Computed values

With r2SCAN meta-GGA, we obtain for a Ge dangling bond (backed by two Si and one Ge) with added OH near the interface of SiO2 on relaxed Si0.25Ge0.75(001) (distance from interface 1 into the Si0.25Ge0.75: 0.9 Å) (remark: one site in one model; shallow levels aren't counted; a lower structure may be missing) a stable charge state across the Si0.25Ge0.75 band gap of 0.00 e.